First-principles data

PBEsol run on H/Si(111) at 1 ML coverage (one H atop each surface Si), band of the rock of CH3 bonded to Si (the higher in wavenumber of 2 such; 3 modes per cell) at the reacting site after the step Si-H* + SiMe3(NMe2) → Si-SiMe3* + HNMe2, 1.2 nm² cell (remark: not checked against measurements; the product may have lower forms; rough, from few k-points) finished: I_IR per cell (in-plane, x + y) = 170 km/mol
harmonic transition-state theory on optB88-vdW//rev-vdW-DF2 run on the reaction SiH3Cl* → SiH2Cl* + H* on Si-terminated MnP-type RhSi(011) (axes b < a < c) precovered with 10.1 F per nm², 1.58 nm² cell (remark: the same calculation in rev-vdW-DF2 missed its lab check on clean surfaces' barriers; the layer has a lower arrangement that the search missed; the saddle has no imaginary mode on a rigid slab; the surface itself rearranges; counts from the reactant's rearranged layer; may include a further rebuilding of the surface; any barrier to entering the layer is left out; the saddle is mainly another motion than the bond's breaking) finished: base-10 logarithm of the reaction probability per incident gas molecule at 300 °C, if not blocked by the layer = -0.1
ωB97X-D3(BJ) run on gaseous PtCl4(CO)2 finished: permanent electric dipole moment (μ) = 0.00 D
PBEsol on rescaled r2SCAN geometries run on additional Cl atom in a-Al60Ti40, in one cell, at the highest saddle of the easiest endless path, with nearby atoms Al 2.24, Ti 2.35, Ti 2.42 Å away, without zero-point energy (remark: not checked against measurements; a site's energy may be too low, if the glass itself settled; a most stable site has a host atom moved to another place, and a lower one may have been missed; for H in metallic glasses such barriers are mostly above the measured ones; a learned potential made the glass) finished: diffusion barrier = 2.09 eV
r2SCAN+rVV10//rev-vdW-DF2 run on gaseous GaC9H23N2O in the saturated vapor over solid Ga2(C7H17N2O)2(Me)4 (C7H17N2O has SMILES CN(C)CC([O-])CN(C)C), molecular crystal, space group P-1, 1 formula unit per primitive cell, hypothetical packing copied from the In analogue, an ordered model of a disordered crystal (remark: the same calculation in rev-vdW-DF2 missed its lab check on differences between like compounds; melting and decomposition are ignored) finished: gas-phase mole fraction at the 1 Torr saturation temperature = 1
harmonic transition-state theory on optB88-vdW//rev-vdW-DF2 run on SiHBr3_ads → SiHBr2_ads + Br_ads on silicon-terminated Mo5Si3(110) (remark: the same calculation in rev-vdW-DF2 missed its lab check on barriers) finished: log10(k_f/s⁻¹) at 200 °C = 8.5, log10(k_f/s⁻¹) at 300 °C = 9.2, log10(k_f/s⁻¹) at 400 °C = 9.7, lg(k_rev/s⁻¹) at 300 °C, site-normalised, unit coverages = -8.8, log10 of the reaction probability per incident gas molecule at 300 °C = -2.2
r2SCAN run on a-InGaO (In:Ga = 2:1), O atom (of a hydroxyl; neighbours Ga at 2.04 Å (which has 6 O), In at 2.32 Å (5 O), In at 2.39 Å (6 O); H at 0.971 Å; 0.97 Å from the defect) at interstitial H (charge +1; as a hydroxyl; nearest metals Ga at 2.4 Å, In at 2.6 Å, Ga at 2.9 Å, In at 2.9 Å and In at 3.1 Å) (remark: not checked against measurements; a learned potential made the glass; without the cell's charged background, about 0.2 eV higher per unit of positive charge; with the core hole its sign may differ) finished: initial-state contribution to the O 1s binding energy shift from the average over O atoms in the defect-free film = 1.06 eV, initial-state contribution to the O 1s binding energy shift, referenced to the same atom with no defect present = 1.62 eV
r2SCAN+rVV10//rev-vdW-DF2 run on atomic H adsorbed on Al/Sc-terminated Al3Sc(111) precovered with 2.5 (MeCp) per nm², 2.03 nm² cell (remark: the same calculation in rev-vdW-DF2 missed its lab check on clean surfaces; the surface itself rearranges; may include a further rebuilding of the surface) finished: formation energy referenced to gas-phase H2 = -0.40 eV
RPBE on rescaled r2SCAN geometries run on IrSi (Pnma, #62), (010) cleavage, MnP-type structure, axes b < a < c, cut between atomic planes 1.63 Å apart, with Ir and Si outermost on both sides (remark: not checked against measurements; may be of another magnetic state) finished: Griffith work of fracture after relaxation in a 1×1 in-plane cell (both fracture surfaces together) = 3.40 J/m², rigid decohesion energy (sum over both surfaces, no relaxation) = 3.87 J/m², ideal cleavage strength (rigid separation, estimated at the opening where the r2SCAN stress peaks) = 26.5 GPa
DD-r2SCAN run on monoclinic ZrO2 (P2_1/c, #14), Au-on-Zr substitution (AuZr), net spin 0 μB at charge -1 and 1 μB at charge -2 finished: total mass-weighted distortion ΔQ (-1/-2) = 2.31 amu^½ Å, largest atomic displacement between the -1 and -2 charge states = 0.17 Å
CCSD(T)//ωB97X-D3(BJ) run on protolytic elimination of CH4 from Ga(CH3)3 + PH3 to form Ga(CH3)2(PH2) in the gas phase finished: 298 K reaction enthalpy = -59.0 kJ mol⁻¹
RPBE//r2SCAN+rVV10 run on monolayer MoS2, after adsorbing 2.9 H per nm², reaction 1/2 H2(g) → H(surface), 1.40 nm² cell (remark: not checked against measurements; a rebuilt layer, which a real surface needn't reach) finished: ΔE_r averaged over coverage from 0 to this value = 1.16 eV, mean reaction energy between 1.4 nm⁻² and this coverage = 0.90 eV
rev-vdW-DF2 run on reaction Mo((CH3)3CN)2(N(CH3)2)2* → Mo((CH3)3CN)(N(CH3)2)2* + (CH3)3CN* on Mo(110) precovered with 24.0 B per nm², 1.75 nm² cell (remark: the saddle has no imaginary mode on a rigid slab; the surface itself rearranges; the search may have missed a lower arrangement of the layer; DFT didn't follow the whole path) finished: ZPE correction to E_a,fwd = -0.07 eV
HSE06 on r2SCAN geometries run on In-Ga-Zn oxide (amorphous, 1:2:1 metal atomic ratio), O atom (neighbours Zn at 1.96 Å (which has 4 O), Ga at 1.97 Å (5 O), Ga at 1.97 Å (5 O); 2.56 Å from the defect) at an O vacancy holding one H (charge +1; as H on metal; the missing O was bonded to 1 In and 2 Zn; nearest metals Zn at 1.9 Å, In at 1.9 Å, Zn at 1.9 Å, Ga at 3.5 Å and Ga at 3.7 Å) (remark: such values missed their lab check; a learned potential made the glass; includes a lasting rearrangement of the glass) finished: electric quadrupole coupling constant C_Q of the O-17 nucleus = 5.47 MHz, EFG asymmetry parameter η = 0.41
HSE06 run on hafnon (HfSiO4), Cu-on-Hf substitution (CuHf) (remark: less sure for a partly filled d or f shell; the host's gap may be too narrow; this method missed its lab check) finished: trap level E_t − E_v (−/+) = 1.06 eV, trap depth E_c − E_t (−/+) = 6.18 eV, trap level E_t − E_v (2−/−) = 1.57 eV, trap depth E_c − E_t (2−/−) = 5.68 eV, trap level E_t − E_v (3−/2−) = 5.31 eV, trap depth E_c − E_t (3−/2−) = 1.94 eV
ωB97M-V/SMD//B3LYP-D4 run on HBr-induced splitting of AlCl2(H2O)-PH2 (AlP model cluster) at its Al–P bond under aqueous conditions, 3 further explicit waters, etchant at 1 mol/L, its parts already together, a path on which the metal first binds the new group (remark: this method missed its lab check; the metal has fewer neighbors than in many solids, so may react far more easily than its film; the metal may hold too few waters; ωB97M-V's barriers on metals are below measured ones) finished: Gibbs energy of activation at 25 °C taken as the largest increase from the reactants or any preceding minimum = 45.1 kJ mol⁻¹, log10 of the Eyring rate constant per bond (s⁻¹) at 25 °C and 1 M preassociated etchant = 4.9
r2SCAN+rVV10//rev-vdW-DF2 run on the reaction HfI4(g) + 4 SiH2Cl2(g) → HfSi2(s) + 2 SiI2(g) + 8 HCl(g) (remark: this method missed its lab check, putting depositions too far uphill) finished: reaction energy without zero-point or thermal corrections = 10.20 eV, ΔG_rxn (200 °C, each gas at 1 bar) = 6.89 eV, ΔG_rxn (300 °C, each gas at 1 bar) = 6.25 eV, ΔG_rxn (400 °C, each gas at 1 bar) = 5.60 eV
PBEsol on HSE06 geometries run on rutile (TiO2), Co-on-Ti substitution (CoTi), charge +1, spin 1, about C1 symmetry, nucleus: O with 3 Ti at 1.90 to 2.02 Å, 2.83 Å from the atom with the most spin (remark: this charge is never the stable one) finished: a_iso(¹⁷O) = -0.67 MHz, anisotropic part b of the ¹⁷O hyperfine interaction (A∥ = a_iso + 2b) = -1.34 MHz, spin-up minus spin-down electron count in the atom's Voronoi cell = 0.015 electrons
ωB97M-V/SMD//B3LYP-D4 run on HF2⁻-induced Si-H bond rupture in the SiH(CH3)2-H cluster of hydrogen-rich SiC or SiCO in water, 3 further explicit waters, etchant at 1 mol/L, direct path with no adduct (remark: this method missed its lab check) finished: relative electronic energy of the pre-reactive complex (separated reactants set to zero) = -17.5 kJ mol⁻¹, electronic energy of the transition state relative to the separated reactants (Si-F forms, Si-H breaks and H transfer) = 60.1 kJ/mol, E_el(product complex) − E_el(separated reactants) = -74.7 kJ mol⁻¹
DD-RSH-CAM run on cubic SrTiO3 (Pm-3m), Rh on Sr's site (remark: a charge may not be stable) finished: emission linewidth at 300 K for hole capture by the 0 charge state = 0.78 eV
r2SCAN run on F-43m InSb containing 9.0×10²⁰ cm⁻³ of Ge_Sb defects (6.25% of Sb sites), periodic array of neutral dopants, at the undoped r2SCAN+rVV10 lattice (remark: not checked against measurements) finished: spin-orbit correction to the Fermi level's depth below the valence band maximum of the undoped host with rigid bands at the same hole density = 0.196 eV
rev-vdW-DF2 run on OH-terminated α-cristobalite SiO2(101) with 4.9 single Si-OH groups per nm², band of the antisymmetric B-O stretch of OH bonded to B (one mode per cell) at the reacting site before the step B-O-H* + Hf(NMe2)4 → B-O-Hf(NMe2)3* + HNMe2 (earlier: BCl3 binds at O-H and loses Cl as HCl, then H2O replaces the grafted group's Cl with OH, releasing HCl (twice)), 1.6 nm² cell finished: average interatomic distance in the bonds that stretch = 1.380 Å
rev-vdW-DF2 run on Al/Ru-terminated RuAl(110) with one Al atom 2.1 Å below the surface replaced by Zn finished: height of Zn relative to the top atomic plane of the clean surface = -2.11 Å, Zn displacement from the ideal lattice site = 0.01 Å, Zn–Ru nearest-neighbour distance = 2.59 Å, Zn–Al nearest-neighbour distance = 2.97 Å, QTAIM charge of Zn = 0.26 e, max. host atom displacement = 0.04 Å
RPBE on rescaled r2SCAN geometries run on Ru (P6_3/mmc, #194), complex of an interstitial N atom and a substitutional S_Ru defect, 96-site supercell, 4.33 Å apart, sharing 1 host neighbour, N beside 5 Ru (remark: not checked against measurements; the interaction reaches far, so further shells and periodic images may matter) finished: binding energy of the complex (positive if association is favoured) = 0.334 eV
rev-vdW-DF2 run on bare (111)-oriented silver surface, ordered monolayer of the thiol C6HF5S (R-SH → RS* + ½ H2, R = pentafluorophenyl), 2.78 molecules per nm², 1 per cell (remark: not checked against measurements; without the metal adatoms that real thiolates bind) finished: reaction energy per molecule relative to the uncoated surface and gas-phase molecules (negative = favorable) = -1.03 eV, energy change per unit area on reaction of the gas with the uncoated surface (negative if energy is released) = -2.9 eV/nm²
r2SCAN run on Zn impurity at the (111) Σ7 twist grain boundary in fcc Cu, substituting for Cu, 2.58 solute atoms per nm² (remark: the solute changed the boundary's structure) finished: d_min(Zn-Cu) = 2.45 Å, Q_Bader of solute Zn = 0.23 e, normal expansion relative to the clean grain boundary = 0.02 Å
HSE06 run on CaF2 (Fm-3m, #225), interstitial Pt atom (Pt(i)), in the lowest form on its migration path (remark: a rival form or path lies close; not checked against measurements) finished: V_rel (q = 0) = 33.9 Å3
r2SCAN on an unrelaxed geometry taken from a crystal run on gaseous V(C8H7F3NO2)3 (C8H7F3NO2 has SMILES Cc1nc(C=C([O-])C(F)(F)F)oc1C), from the crystal with space group P21/c, 4 formula units per primitive cell finished: E(S = 0) − E(S = 1) = 142 kJ mol⁻¹
rev-vdW-DF2 run on hydroxylated monoclinic HfO2(-111) with terminal and bridging OH densities of 2.3 and 2.3 nm⁻² respectively, band of the antisymmetric Mo-O stretch of O bonded to Hf and Mo (2 modes per cell) at the reacting site before the step O-MoO2Cl* + H2O → O-MoO2(OH)* + HCl (earlier: MoO2Cl2 binds at O-H and loses Cl as HCl), 1.3 nm² cell (remark: such values missed their lab check in r2SCAN+rVV10) finished: intensity-weighted ⟨ν̃_harm⟩ = 799 cm^-1
HSE06 on r2SCAN geometries run on In-Ga-Zn oxide (amorphous, 2:3:1 metal atomic ratio), O atom (bonded to 1 In and 2 Ga at 1.87 to 2.11 Å), defect-free, quenched sample 3 (remark: such values missed their lab check; a learned potential made the glass) finished: electric quadrupole coupling constant C_Q of the O-17 nucleus = 6.24 MHz
r2SCAN+rVV10 run on bare, unpassivated (110) InP, F atom (bonded to Mo; one of 6 alike) of intact adsorbed MoF6, coverage 0.68 per nm² finished: d_F-Mo = 1.85 Å, vertical offset Δz from the highest non-H atom of the pre-adsorption surface = 3.7 Å
HSE06 run on V_Ge near the SiO2/Si0.5Ge0.5(001) interface with Si0.5Ge0.5 coherently strained to Si, 9.1 Å into the Si0.5Ge0.5 from interface 2, at a site bonded to 2 Ge + 2 Si (remark: one site in one model; not converged with the cell's size; this method missed its lab check) finished: effective electron correlation energy, U_eff, of the defect in charge state 0 = 0.50 eV